Relaxed structures from a DFT study of these cases:
- the reaction MgCl2* + N2H4(g) → MgCl2(N2H4)* at a top Mg atom (originally bonded to 5 O) on bare MgO(100)
- the reaction MgCl2(N2H4)* + 2 H* (on O) → Mg vacancy holding 2 H + MgCl2(N2H4)(g) at a top Mg atom (originally bonded to 5 O) on bare MgO(100)
- the reaction Mg* + 2 HCl(g) + N2H4(g) → Mg vacancy holding 2 H + MgCl2(N2H4)(g) at a top Mg atom (originally bonded to 5 O) on bare MgO(100)
- the etch reaction MgO(s) + 2 HCl(g) + N2H4(g) → MgCl2(N2H4)(g) + H2O(g) of bulk MgO (Fm-3m)
- a top Mg atom (originally bonded to 5 O) carrying 2 Cl (the surface has 2 H on its O atoms) on bare MgO(100)
- a top Mg atom (originally bonded to 5 O) carrying 2 Cl and 1 N2H4 (the surface has 2 H on its O atoms) on bare MgO(100)

They can include metastable forms and reference structures, such as a clean host or a free molecule. Learned potentials proposed many of the starting structures, and made any amorphous part.

A slab (Cl2H6Mg48N2O48), relaxed in r2SCAN+rVV10 with the first 32 atoms held:
106
Lattice="11.8655 0 0 0 11.8655 0 0 0 25" pbc="T T F"
O 1.464 1.476 6
O 4.431 1.476 6
O 7.397 1.476 6
O 10.364 1.476 6
Mg 2.948 2.96 6.04
Mg 5.915 2.96 6.04
Mg 8.881 2.96 6.04
Mg 11.847 2.96 6.04
O 1.464 4.442 6
O 4.431 4.442 6
O 7.397 4.442 6
O 10.364 4.442 6
Mg 2.948 5.926 6.04
Mg 5.915 5.926 6.04
Mg 8.881 5.926 6.04
Mg 11.847 5.926 6.04
O 1.464 7.408 6
O 4.431 7.408 6
O 7.397 7.408 6
O 10.364 7.408 6
Mg 2.948 8.892 6.04
Mg 5.915 8.892 6.04
Mg 8.881 8.892 6.04
Mg 11.847 8.892 6.04
O 1.464 10.375 6
O 4.431 10.375 6
O 7.397 10.375 6
O 10.364 10.375 6
Mg 2.948 11.859 6.04
Mg 5.915 11.859 6.04
Mg 8.881 11.859 6.04
Mg 11.847 11.859 6.04
O 8.87 0.016 8.141
Mg 1.48 1.481 8.122
Mg 7.374 1.466 8.098
Mg 10.373 1.463 8.113
O 2.946 2.953 8.122
O 11.832 2.954 8.109
Mg 1.486 4.447 8.125
Mg 4.412 4.442 8.127
Mg 7.386 4.438 8.084
Mg 10.381 4.454 8.106
O 2.945 5.933 8.116
O 5.939 5.922 8.118
O 8.877 5.913 8.126
O 11.839 5.933 8.107
Mg 1.479 7.4 8.125
Mg 4.408 7.407 8.121
Mg 7.395 7.418 8.111
Mg 10.379 7.423 8.103
O 2.942 8.89 8.113
O 5.91 8.885 8.114
O 8.889 8.888 8.108
O 11.85 8.893 8.113
Mg 1.469 10.372 8.116
Mg 4.429 10.377 8.127
Mg 7.382 10.382 8.127
Mg 10.371 10.369 8.113
O 2.942 11.853 8.117
O 11.842 11.857 8.115
O 5.924 0.006 8.153
Mg 4.428 1.471 8.154
O 5.951 2.953 8.172
O 8.862 2.959 8.154
O 4.466 4.475 10.137
O 4.406 1.45 10.227
O 1.446 1.468 10.242
O 10.37 1.463 10.238
Mg 0.014 2.959 10.17
Mg 9.029 2.971 10.192
O 1.418 4.443 10.188
O 10.378 4.46 10.235
Mg 0.006 5.933 10.182
Mg 5.848 6.002 10.171
Mg 8.957 6.013 10.179
O 1.457 7.414 10.245
O 4.427 7.423 10.243
O 7.403 7.399 10.228
O 10.378 7.427 10.224
Mg 2.94 8.882 10.202
Mg 5.913 8.893 10.206
Mg 8.876 8.899 10.191
Mg 11.859 8.894 10.199
O 4.392 10.334 10.217
O 1.457 10.374 10.233
O 7.417 10.36 10.171
O 10.378 10.365 10.229
Mg 8.929 11.777 10.221
Mg 2.93 11.853 10.205
Mg 11.863 11.853 10.199
Mg 5.738 2.946 10.337
Mg 2.922 2.975 10.318
O 7.513 4.508 10.287
Mg 2.93 5.899 10.348
O 7.474 1.598 10.384
Mg 5.809 11.735 10.405
H 7.259 4.383 11.248
H 7.285 1.34 11.336
N 2.914 3.627 12.486
N 3.225 5.053 12.521
H 4.249 5.057 12.501
Cl 6.47 0.161 12.725
Cl 6.233 3.813 12.746
H 1.949 3.53 12.782
H 3.505 3.142 13.161
H 2.967 5.426 13.433

A slab (Cl2H6Mg48N2O48), relaxed in r2SCAN+rVV10 with the first 32 atoms held:
106
Lattice="11.8655 0 0 0 11.8655 0 0 0 25" pbc="T T F"
O 1.464 1.476 6
O 4.431 1.476 6
O 7.397 1.476 6
O 10.364 1.476 6
Mg 2.948 2.96 6.04
Mg 5.915 2.96 6.04
Mg 8.881 2.96 6.04
Mg 11.847 2.96 6.04
O 1.464 4.442 6
O 4.431 4.442 6
O 7.397 4.442 6
O 10.364 4.442 6
Mg 2.948 5.926 6.04
Mg 5.915 5.926 6.04
Mg 8.881 5.926 6.04
Mg 11.847 5.926 6.04
O 1.464 7.408 6
O 4.431 7.408 6
O 7.397 7.408 6
O 10.364 7.408 6
Mg 2.948 8.892 6.04
Mg 5.915 8.892 6.04
Mg 8.881 8.892 6.04
Mg 11.847 8.892 6.04
O 1.464 10.375 6
O 4.431 10.375 6
O 7.397 10.375 6
O 10.364 10.375 6
Mg 2.948 11.859 6.04
Mg 5.915 11.859 6.04
Mg 8.881 11.859 6.04
Mg 11.847 11.859 6.04
Mg 1.479 1.47 8.129
Mg 10.352 1.466 8.128
O 5.902 2.997 8.071
O 11.851 2.958 8.129
Mg 1.47 4.427 8.129
Mg 4.44 4.424 8.056
Mg 7.37 4.399 8.117
Mg 10.352 4.431 8.135
O 2.955 5.919 8.123
O 5.917 5.926 8.127
O 8.874 5.919 8.132
O 11.85 5.923 8.123
Mg 1.453 7.416 8.102
Mg 4.424 7.421 8.096
Mg 7.413 7.421 8.098
Mg 10.374 7.415 8.105
O 2.938 8.878 8.105
O 5.912 8.874 8.105
O 8.894 8.883 8.105
O 11.849 8.891 8.113
Mg 1.466 10.38 8.115
Mg 4.428 10.379 8.101
Mg 7.405 10.383 8.107
Mg 10.365 10.38 8.114
O 5.913 11.847 8.136
O 2.951 11.863 8.13
O 8.885 11.857 8.125
O 11.852 11.855 8.118
Mg 4.483 1.515 8.205
Mg 7.346 1.505 8.205
O 2.958 2.97 8.174
O 8.865 2.965 8.18
H 5.058 3.769 10.11
Mg 5.928 6.067 10.144
O 10.391 1.454 10.241
Mg 11.845 2.948 10.201
O 10.369 4.446 10.246
Mg 11.849 5.922 10.2
Mg 2.882 5.978 10.161
Mg 8.962 6.001 10.19
O 1.457 7.414 10.23
O 4.412 7.386 10.238
O 7.41 7.437 10.224
O 10.384 7.423 10.232
Mg 2.942 8.897 10.185
Mg 5.921 8.9 10.188
Mg 8.885 8.906 10.187
Mg 11.849 8.9 10.196
O 4.411 10.31 10.17
O 7.415 10.322 10.185
O 1.466 10.364 10.237
O 10.372 10.364 10.235
Mg 5.906 11.695 10.239
Mg 2.967 11.822 10.204
Mg 8.885 11.817 10.219
Mg 11.85 11.848 10.202
O 4.452 1.446 10.312
O 7.435 1.386 10.296
O 1.453 1.451 10.258
Mg 2.894 2.885 10.337
Mg 8.935 2.867 10.313
O 1.485 4.456 10.26
O 4.467 4.526 10.262
O 7.421 4.641 10.288
H 7.384 4.306 11.211
Mg 6.065 2.006 11.602
N 3.319 2.771 12.583
H 4.731 4.18 12.58
H 3.338 1.757 12.681
N 4.676 3.197 12.822
Cl 7.853 3.255 12.826
Cl 5.694 0.027 12.859
H 2.695 3.139 13.298
H 4.948 3.081 13.796

A slab (Cl2H6Mg48N2O48), relaxed in r2SCAN+rVV10 with the first 32 atoms held:
106
Lattice="11.8655 0 0 0 11.8655 0 0 0 25" pbc="T T F"
O 1.464 1.476 6
O 4.431 1.476 6
O 7.397 1.476 6
O 10.364 1.476 6
Mg 2.948 2.96 6.04
Mg 5.915 2.96 6.04
Mg 8.881 2.96 6.04
Mg 11.847 2.96 6.04
O 1.464 4.442 6
O 4.431 4.442 6
O 7.397 4.442 6
O 10.364 4.442 6
Mg 2.948 5.926 6.04
Mg 5.915 5.926 6.04
Mg 8.881 5.926 6.04
Mg 11.847 5.926 6.04
O 1.464 7.408 6
O 4.431 7.408 6
O 7.397 7.408 6
O 10.364 7.408 6
Mg 2.948 8.892 6.04
Mg 5.915 8.892 6.04
Mg 8.881 8.892 6.04
Mg 11.847 8.892 6.04
O 1.464 10.375 6
O 4.431 10.375 6
O 7.397 10.375 6
O 10.364 10.375 6
Mg 2.948 11.859 6.04
Mg 5.915 11.859 6.04
Mg 8.881 11.859 6.04
Mg 11.847 11.859 6.04
O 5.913 2.976 8.048
O 8.874 0.006 8.136
Mg 1.474 1.472 8.123
Mg 10.353 1.465 8.114
O 8.871 2.965 8.148
O 11.847 2.961 8.12
Mg 1.476 4.434 8.13
Mg 4.469 4.39 8.12
Mg 7.36 4.399 8.108
Mg 10.36 4.442 8.117
O 2.96 5.914 8.139
O 5.914 5.918 8.146
O 8.878 5.923 8.128
O 11.849 5.93 8.118
Mg 1.456 7.418 8.103
Mg 4.423 7.415 8.102
Mg 7.411 7.419 8.101
Mg 10.373 7.421 8.101
O 2.935 8.882 8.104
O 5.914 8.876 8.103
O 8.895 8.886 8.104
O 11.847 8.896 8.114
Mg 1.461 10.378 8.109
Mg 4.429 10.377 8.102
Mg 7.405 10.383 8.104
Mg 10.358 10.385 8.119
O 2.945 11.86 8.122
O 5.915 11.852 8.15
O 11.844 11.856 8.115
Mg 4.484 1.513 8.208
Mg 7.336 1.512 8.2
O 2.959 2.965 8.184
O 1.433 1.451 10.245
O 10.373 1.473 10.236
Mg 8.922 2.904 10.192
Mg 11.838 2.957 10.186
O 10.369 4.448 10.243
O 7.529 4.581 10.242
Mg 11.847 5.927 10.192
Mg 2.87 6.003 10.186
Mg 8.968 6.007 10.186
Mg 5.927 6.074 10.164
O 1.45 7.428 10.235
O 4.421 7.423 10.229
O 7.414 7.428 10.226
O 10.384 7.429 10.232
Mg 2.945 8.904 10.183
Mg 5.918 8.901 10.189
Mg 8.885 8.914 10.186
Mg 11.846 8.908 10.196
O 4.408 10.319 10.179
O 7.42 10.327 10.164
O 1.458 10.369 10.234
O 10.367 10.377 10.241
Mg 5.916 11.684 10.246
Mg 2.941 11.815 10.177
Mg 8.866 11.842 10.241
Mg 11.838 11.856 10.194
O 4.4 1.392 10.332
Mg 2.882 2.895 10.311
O 1.449 4.462 10.251
O 4.351 4.592 10.312
O 7.418 1.474 10.373
H 4.78 4.298 11.131
H 7.147 4.29 11.092
Mg 5.838 1.978 11.632
N 3.028 3.012 12.578
H 3.634 1.106 12.744
Cl 6.155 4.123 12.805
Cl 6.12 11.771 12.826
H 3.425 3.907 12.852
N 3.968 2.019 13.03
H 2.131 2.927 13.051
H 4.068 2.016 14.042

A slab (Cl2H6Mg48N2O48), relaxed in r2SCAN+rVV10 with the first 32 atoms held:
106
Lattice="11.8655 0 0 0 11.8655 0 0 0 25" pbc="T T F"
O 1.464 1.476 6
O 4.431 1.476 6
O 7.397 1.476 6
O 10.364 1.476 6
Mg 2.948 2.96 6.04
Mg 5.915 2.96 6.04
Mg 8.881 2.96 6.04
Mg 11.847 2.96 6.04
O 1.464 4.442 6
O 4.431 4.442 6
O 7.397 4.442 6
O 10.364 4.442 6
Mg 2.948 5.926 6.04
Mg 5.915 5.926 6.04
Mg 8.881 5.926 6.04
Mg 11.847 5.926 6.04
O 1.464 7.408 6
O 4.431 7.408 6
O 7.397 7.408 6
O 10.364 7.408 6
Mg 2.948 8.892 6.04
Mg 5.915 8.892 6.04
Mg 8.881 8.892 6.04
Mg 11.847 8.892 6.04
O 1.464 10.375 6
O 4.431 10.375 6
O 7.397 10.375 6
O 10.364 10.375 6
Mg 2.948 11.859 6.04
Mg 5.915 11.859 6.04
Mg 8.881 11.859 6.04
Mg 11.847 11.859 6.04
Mg 1.475 1.482 8.14
Mg 10.375 1.47 8.132
O 2.977 2.964 8.138
O 11.85 2.958 8.12
Mg 1.464 4.438 8.134
Mg 10.369 4.434 8.139
Mg 7.443 4.475 8.121
O 2.929 5.948 8.103
O 5.921 5.911 8.111
O 8.882 5.928 8.124
O 11.841 5.929 8.115
Mg 1.455 7.418 8.108
Mg 4.416 7.432 8.103
Mg 7.4 7.423 8.115
Mg 10.375 7.419 8.107
O 2.934 8.892 8.098
O 5.916 8.881 8.097
O 8.891 8.884 8.105
O 11.847 8.896 8.114
Mg 1.464 10.38 8.117
Mg 4.427 10.363 8.104
Mg 7.404 10.364 8.109
Mg 10.371 10.377 8.119
O 2.944 11.855 8.116
O 5.921 11.859 8.11
O 8.896 11.851 8.119
O 11.853 11.858 8.116
Mg 4.394 1.42 8.162
Mg 7.439 1.421 8.183
O 5.927 2.982 8.162
O 8.856 2.963 8.156
Mg 4.369 4.497 8.167
H 5.797 2.903 9.127
O 7.426 1.413 10.247
O 1.483 1.466 10.239
O 4.5 1.451 10.228
O 10.398 1.456 10.235
Mg 0.013 2.959 10.209
O 10.36 4.449 10.232
O 1.444 4.461 10.236
O 4.37 4.593 10.238
O 7.429 4.622 10.23
Mg 11.852 5.926 10.197
Mg 2.904 5.969 10.192
Mg 5.841 5.999 10.156
Mg 8.953 6.007 10.201
O 1.454 7.424 10.231
O 7.396 7.419 10.222
O 10.378 7.427 10.231
O 4.416 7.45 10.211
Mg 2.944 8.906 10.185
Mg 5.912 8.889 10.195
Mg 8.88 8.901 10.191
Mg 11.852 8.902 10.202
O 4.41 10.335 10.159
O 7.416 10.33 10.18
O 1.467 10.376 10.235
O 10.372 10.369 10.236
Mg 5.904 11.707 10.238
Mg 2.968 11.846 10.219
Mg 8.893 11.817 10.233
Mg 0 11.857 10.204
Mg 8.957 2.879 10.326
Mg 3.004 2.97 10.323
H 7.373 4.283 11.149
Mg 6.05 2.057 11.58
H 4.712 4.168 11.96
N 3.367 2.858 12.562
N 4.712 3.376 12.63
Cl 5.7 0.067 12.82
Cl 7.95 3.238 12.753
H 3.406 1.891 12.875
H 2.75 3.369 13.186
H 4.982 3.645 13.571

A slab (Cl2H6Mg48N2O48), relaxed in r2SCAN+rVV10 with the first 32 atoms held:
106
Lattice="11.8655 0 0 0 11.8655 0 0 0 25" pbc="T T F"
O 1.464 1.476 6
O 4.431 1.476 6
O 7.397 1.476 6
O 10.364 1.476 6
Mg 2.948 2.96 6.04
Mg 5.915 2.96 6.04
Mg 8.881 2.96 6.04
Mg 11.847 2.96 6.04
O 1.464 4.442 6
O 4.431 4.442 6
O 7.397 4.442 6
O 10.364 4.442 6
Mg 2.948 5.926 6.04
Mg 5.915 5.926 6.04
Mg 8.881 5.926 6.04
Mg 11.847 5.926 6.04
O 1.464 7.408 6
O 4.431 7.408 6
O 7.397 7.408 6
O 10.364 7.408 6
Mg 2.948 8.892 6.04
Mg 5.915 8.892 6.04
Mg 8.881 8.892 6.04
Mg 11.847 8.892 6.04
O 1.464 10.375 6
O 4.431 10.375 6
O 7.397 10.375 6
O 10.364 10.375 6
Mg 2.948 11.859 6.04
Mg 5.915 11.859 6.04
Mg 8.881 11.859 6.04
Mg 11.847 11.859 6.04
O 2.956 0.002 8.129
Mg 1.468 1.475 8.11
Mg 4.459 1.494 8.079
Mg 10.361 1.471 8.113
O 8.882 2.949 8.149
O 2.944 2.96 8.121
O 5.916 2.955 8.08
O 11.852 2.958 8.113
Mg 7.379 4.419 8.073
Mg 10.36 4.439 8.113
Mg 1.459 4.456 8.099
O 2.938 5.934 8.119
O 8.875 5.922 8.12
O 11.843 5.935 8.107
Mg 1.463 7.415 8.109
Mg 4.431 7.398 8.125
Mg 7.386 7.393 8.131
Mg 10.366 7.415 8.104
O 2.945 8.895 8.118
O 5.914 8.886 8.126
O 8.882 8.885 8.119
O 11.847 8.894 8.114
Mg 1.464 10.371 8.108
Mg 4.438 10.38 8.129
Mg 7.398 10.379 8.126
Mg 10.364 10.373 8.116
O 8.876 11.861 8.14
O 11.855 11.853 8.114
O 5.92 0.002 8.174
Mg 7.365 1.51 8.194
Mg 4.467 4.418 8.178
O 5.911 5.918 8.158
O 1.492 1.477 10.238
O 4.378 1.486 10.216
O 10.415 1.457 10.21
H 5.066 2.166 10.242
Mg 2.866 3.025 10.16
Mg 11.853 2.962 10.192
H 6.746 3.774 10.184
O 7.453 4.434 10.165
O 1.419 4.455 10.225
O 10.369 4.469 10.198
Mg 11.841 5.931 10.185
Mg 2.904 5.959 10.188
Mg 8.933 5.968 10.177
O 1.452 7.419 10.236
O 10.37 7.417 10.229
Mg 2.945 8.894 10.198
Mg 5.915 8.876 10.204
Mg 8.883 8.884 10.2
Mg 11.846 8.893 10.196
O 7.417 10.332 10.228
O 1.457 10.372 10.234
O 4.411 10.38 10.225
O 10.376 10.365 10.238
Mg 2.905 11.811 10.197
Mg 8.925 11.819 10.213
Mg 11.854 11.857 10.193
Mg 9.018 2.937 10.28
O 4.3 4.497 10.282
Mg 5.853 5.955 10.339
O 4.415 7.436 10.257
O 7.408 7.376 10.261
Mg 5.946 11.745 10.335
O 7.468 1.433 10.413
H 4.9 3.861 11.651
Mg 6.955 2.062 12.194
N 5.582 3.745 12.463
N 6.114 5.103 12.553
Cl 5.775 0.229 12.949
Cl 8.871 3.131 12.931
H 7.084 5.014 12.853
H 5.063 3.525 13.311
H 5.617 5.61 13.279

A slab (Cl2H6Mg48N2O48), relaxed in r2SCAN+rVV10 with the first 32 atoms held:
106
Lattice="11.8655 0 0 0 11.8655 0 0 0 25" pbc="T T F"
O 1.464 1.476 6
O 4.431 1.476 6
O 7.397 1.476 6
O 10.364 1.476 6
Mg 2.948 2.96 6.04
Mg 5.915 2.96 6.04
Mg 8.881 2.96 6.04
Mg 11.847 2.96 6.04
O 1.464 4.442 6
O 4.431 4.442 6
O 7.397 4.442 6
O 10.364 4.442 6
Mg 2.948 5.926 6.04
Mg 5.915 5.926 6.04
Mg 8.881 5.926 6.04
Mg 11.847 5.926 6.04
O 1.464 7.408 6
O 4.431 7.408 6
O 7.397 7.408 6
O 10.364 7.408 6
Mg 2.948 8.892 6.04
Mg 5.915 8.892 6.04
Mg 8.881 8.892 6.04
Mg 11.847 8.892 6.04
O 1.464 10.375 6
O 4.431 10.375 6
O 7.397 10.375 6
O 10.364 10.375 6
Mg 2.948 11.859 6.04
Mg 5.915 11.859 6.04
Mg 8.881 11.859 6.04
Mg 11.847 11.859 6.04
O 2.959 0.006 8.136
Mg 1.467 1.474 8.114
Mg 4.481 1.517 8.121
Mg 10.362 1.469 8.109
O 2.957 2.95 8.137
O 8.884 2.949 8.142
O 5.925 2.963 8.072
O 11.852 2.959 8.107
Mg 7.384 4.423 8.062
Mg 10.362 4.438 8.108
Mg 1.459 4.454 8.102
O 2.934 5.934 8.115
O 8.871 5.919 8.118
O 11.84 5.934 8.106
Mg 1.46 7.413 8.107
Mg 4.429 7.397 8.123
Mg 7.383 7.392 8.13
Mg 10.364 7.412 8.103
O 2.941 8.895 8.116
O 5.915 8.889 8.123
O 8.88 8.882 8.118
O 11.843 8.891 8.112
Mg 1.458 10.367 8.104
Mg 4.432 10.381 8.13
Mg 7.402 10.374 8.123
Mg 10.362 10.371 8.114
O 11.852 11.848 8.109
O 8.874 11.856 8.135
O 5.913 0.012 8.188
Mg 7.37 1.515 8.196
Mg 4.469 4.419 8.186
O 5.912 5.919 8.157
H 6.683 3.751 10.046
O 1.452 1.476 10.23
O 10.407 1.454 10.2
Mg 2.875 3.028 10.165
Mg 11.849 2.956 10.189
O 7.413 4.385 10.168
O 1.411 4.454 10.223
O 10.358 4.467 10.191
Mg 11.834 5.927 10.184
Mg 2.894 5.964 10.187
Mg 8.925 5.96 10.171
O 1.446 7.417 10.234
O 10.364 7.412 10.228
Mg 2.943 8.887 10.195
Mg 5.908 8.872 10.199
Mg 8.88 8.878 10.198
Mg 11.84 8.888 10.194
O 7.414 10.324 10.232
O 1.444 10.359 10.231
O 4.416 10.363 10.226
O 10.371 10.361 10.236
Mg 2.865 11.784 10.193
Mg 8.927 11.817 10.211
Mg 11.842 11.858 10.189
Mg 9.018 2.93 10.261
O 4.281 4.524 10.282
Mg 5.844 5.957 10.337
O 4.41 7.438 10.251
O 7.406 7.368 10.258
Mg 5.963 11.745 10.293
O 4.256 1.415 10.35
O 7.485 1.408 10.397
H 4.542 1.467 11.275
H 4.884 3.928 11.615
Mg 6.936 2.197 12.091
N 5.559 3.824 12.448
N 6.088 5.182 12.528
Cl 5.624 0.451 12.924
Cl 8.866 3.165 12.915
H 7.052 5.102 12.85
H 5.574 5.703 13.232
H 5.045 3.608 13.299

A slab (Cl2H6Mg48N2O48), relaxed in r2SCAN+rVV10 with the first 32 atoms held:
106
Lattice="11.8655 0 0 0 11.8655 0 0 0 25" pbc="T T F"
O 1.464 1.476 6
O 4.431 1.476 6
O 7.397 1.476 6
O 10.364 1.476 6
Mg 2.948 2.96 6.04
Mg 5.915 2.96 6.04
Mg 8.881 2.96 6.04
Mg 11.847 2.96 6.04
O 1.464 4.442 6
O 4.431 4.442 6
O 7.397 4.442 6
O 10.364 4.442 6
Mg 2.948 5.926 6.04
Mg 5.915 5.926 6.04
Mg 8.881 5.926 6.04
Mg 11.847 5.926 6.04
O 1.464 7.408 6
O 4.431 7.408 6
O 7.397 7.408 6
O 10.364 7.408 6
Mg 2.948 8.892 6.04
Mg 5.915 8.892 6.04
Mg 8.881 8.892 6.04
Mg 11.847 8.892 6.04
O 1.464 10.375 6
O 4.431 10.375 6
O 7.397 10.375 6
O 10.364 10.375 6
Mg 2.948 11.859 6.04
Mg 5.915 11.859 6.04
Mg 8.881 11.859 6.04
Mg 11.847 11.859 6.04
O 2.954 0.003 8.118
O 8.883 0 8.135
Mg 1.481 1.49 8.13
Mg 4.45 1.489 8.061
Mg 10.365 1.472 8.123
O 5.91 2.948 8.073
O 11.85 2.959 8.123
Mg 1.476 4.445 8.123
Mg 7.357 4.394 8.121
Mg 10.358 4.442 8.13
O 2.939 5.939 8.115
O 5.924 5.916 8.137
O 8.868 5.914 8.136
O 11.844 5.932 8.116
Mg 1.461 7.414 8.107
Mg 4.42 7.414 8.102
Mg 7.4 7.407 8.115
Mg 10.371 7.415 8.104
O 2.939 8.898 8.106
O 5.914 8.887 8.107
O 8.891 8.887 8.109
O 11.848 8.896 8.112
Mg 1.461 10.375 8.103
Mg 4.436 10.377 8.108
Mg 7.405 10.377 8.109
Mg 10.368 10.377 8.114
O 5.924 11.855 8.142
O 11.857 11.859 8.118
Mg 7.359 1.504 8.196
O 2.954 2.962 8.157
O 8.862 2.96 8.187
Mg 4.454 4.405 8.186
H 5.124 2.193 10.034
O 4.492 1.464 10.169
O 10.415 1.459 10.233
Mg 0.001 2.966 10.199
O 10.376 4.457 10.226
Mg 11.852 5.93 10.195
Mg 2.91 5.98 10.186
Mg 5.847 5.998 10.167
Mg 8.955 6.008 10.192
O 1.456 7.428 10.234
O 7.397 7.422 10.231
O 10.38 7.43 10.231
O 4.421 7.462 10.223
Mg 2.947 8.905 10.184
Mg 5.917 8.89 10.189
Mg 8.881 8.897 10.189
Mg 11.851 8.898 10.194
O 7.42 10.333 10.199
O 1.461 10.375 10.228
O 4.406 10.382 10.191
O 10.378 10.368 10.237
Mg 2.913 11.814 10.17
Mg 8.921 11.812 10.211
Mg 11.861 11.858 10.199
O 1.506 1.467 10.257
Mg 8.993 2.911 10.293
Mg 2.918 3.03 10.337
O 1.435 4.463 10.251
O 4.349 4.592 10.283
O 7.457 4.618 10.348
Mg 5.944 11.722 10.261
O 7.466 1.39 10.395
H 7.408 4.333 11.273
H 4.939 3.991 11.623
Mg 6.666 1.942 12.085
N 3.682 2.784 12.529
N 5.04 3.314 12.455
Cl 5.711 0.007 12.912
H 3.76 1.821 12.85
Cl 8.407 3.26 12.923
H 3.159 3.298 13.232
H 5.255 3.826 13.308
